LaCa4O5 (I4/m, No. 87) / r2SCAN meta-GGA / width of the transparency window above the lowest plasmon: 3.62 eV / spectral bandwidth of optical hyperbolicity: 0.00 eV / chroma C*: 14 / CIE 1976 lightness (L*): 16 / redness (a*): 10 / b*: -10
Sn2PtO6 (210) surface (P42/mnm, No. 136) / r2SCAN meta-GGA (remark: may be polar) / surface energy: 1.73 J m-2
Ti5Si2C3 (R-3m) / GGA-PBEsol / shear modulus μ: 143 GPa / Young's modulus of elasticity: 342 GPa
SnHfO4 (101) surface (P21/c, No. 14) / r2SCAN meta-GGA / surface energy: 1.56 J m-2
rock salt lead(II) selenide (Fm-3m, No. 225) / HSE06 hybrid DFT / theoretical direct gap E_g^dir: 0.72 eV / theoretical E_g^SOC: 0.15 eV; vs lab value: smallest direct gap = 0.29 eV (rocksalt, 300 K), band gap = 0.27 eV (approximate)
Ti8Li5O16 (R-3m, No. 166) / r2SCAN meta-GGA / volume per atom: 10.1 Å3/atom
Sn3GeS4 (R3, No. 146) / r²SCANh, of the electrons alone, at long wavelengths / index of refraction: 3.152 / refractive index anisotropy (Δn): 0.036
Mo2Si2O7 (P21/c, No. 14) / r²SCAN+U, at 300 K with vibrations / r2SCAN+U volume at 300 K including vibrational effects: 11.74 Å3/atom
copper(II) oxide (C2/c, No. 15) / r²SCAN+U / shear modulus μ: 49 GPa / Young's modulus of elasticity: 131 GPa
Ni7Co5 (Cmmm, No. 65) / r2SCAN meta-GGA / ρ: 9.24 g/cm³ / E_hull (compound itself excluded from the hull): 19 meV per atom / cohesive energy per atom: 4.66 eV per atom / electronic density of states at the Fermi level N(E_F): 0.79 per eV per atom
NaAl4W3Re4O27 (Pc) / r2SCAN meta-GGA / shear modulus μ: 88 GPa / Young's modulus of elasticity: 218 GPa
BiSnIn (11-24) surface (P63/mmc, No. 194) / r²SCAN+rVV10 / work function Φ: 4.08 eV
TaWSi4 (P4/nmm) / r2SCAN meta-GGA / shear modulus μ: 184 GPa / Young's modulus of elasticity: 428 GPa
Bi2OS2 (P4/nmm) / r2SCAN meta-GGA / heat of formation: -0.74 eV per atom
Au3AsS3 (R3c, No. 161), temperature: 600, bands: hse06, carriers: electrons, doping: 19 / derived from AMSET without the carriers' screening of phonons (r²SCAN's bands fitted to HSE06's, with spin-orbit coupling), and from the phonons' Boltzmann equation (r²SCAN+rVV10) / n-type zT_max at 600 K with κ_lat extrapolated from 300 K: 3.10
CeLa2CaN4 (C2/m, No. 12), temperature: 600, bands: hse06, carriers: electrons, doping: 19 / phonons at Γ and the response to a field (r²SCAN) / ε_s (AMSET input): 190.6 / effective polar phonon energy: 59 meV